Computed values

[DFT-r2SCAN] tetragonal Ir3Sc2Zr5 [P4/mbm]: net magnetization = 0.0 μB per atom
[r2SCAN+rVV10] orthorhombic HSbSi [Cmc2_1]: E_f = 0.1 eV/atom
[DFT-r2SCAN] orthorhombic MoO6RbV [Pnma]: high-frequency relative permittivity = 3.54, lowest optical phonon frequency = 39 cm^-1, maximum phonon frequency ω_max at Γ (with NAC) = 1040 cm^-1, greatest of the three principal refractive indices = 2.04, largest principal value of Z*(Mo) = 7.55 e
[G0W0@r2SCAN] cubic scandium chromate (Sc2Cr3O12) [Ia-3d], start: r²SCAN: smallest vertical quasi-particle gap at the G₀W₀ level with an r²SCAN reference = 4.39 eV, energy difference between the lowest direct and fundamental quasiparticle gaps (G₀W₀, r²SCAN starting point) = 0.07 eV
[DFT-HSE06] orthorhombic tin tetraborate (SnB4O7) [P2_12_12]: calculated direct band gap = 5.03 eV
[r2SCAN+rVV10] trigonal BiClF2 [P-3m1]: crystal density = 5.92 g/cm³, cohesive energy (E_coh) = 3.52 eV/atom
[DFT-r2SCAN] hexagonal Rh2Th [P6_3/mmc]: minimum over directions of the r2SCAN phonon-limited resistivity ρ at 300 K = 42.13 μΩ·cm
[DFT-r2SCAN] TbNiAl [P-62m]: crystal density = 7.51 g/cm³, signed distance to the hull of all other phases (positive above) = 6 meV/atom, DOS(EF) = 0.75 per eV per atom
[DFT-r2SCAN] anti-Ruddlesden-Popper Ca4OSb2: E_f = -1.9 eV/atom
[DFT-r2SCAN] rhombohedral CdO6Sn2Sr [R3]: crystal density = 6.41 g/cm³, signed distance to the hull of all other phases (positive above) = 31 meV/atom, cohesive energy (E_coh) = 4.68 eV/atom
[DFT-r2SCAN] LiSrCo4Si4 [P4/mmm]: E_f = -0.4 eV/atom
[r2SCAN+rVV10] rhombohedral lanthanum nitride (LaN) [R3m]: E_f = -1.6 eV/atom; vs lab value: LaN (Fm-3m): formation enthalpy -301.7 kJ/mol (298 K)
[DFT-PBEsol] cubic N4NbZr3 [Pm-3m]: electron-phonon-coupling-weighted log-average phonon energy = 19.5 meV, clean-limit London penetration depth = 33 nm, ξ0 (clean limit) = 29 nm, relative spread of the superconducting gap Δk across the Fermi surface = 49 %, λ × mean-squared phonon energy = 1178 meV²
[DFT-r2SCAN] chalcopyrite copper aluminum disulfide [I-42d]: hole density-of-states effective mass = 1.456 m₀, vertical energy spacing from the valence band edge to the next band below = 0.17 eV
[DFT-r2SCAN] cubic O3TlW [Pm-3m]: E_f = -1.8 eV/atom
[r2SCAN, of the electrons alone, at long wavelengths] orthorhombic BF6Lu [Pbca]: refr. index = 1.416, birefringence δ = 0.028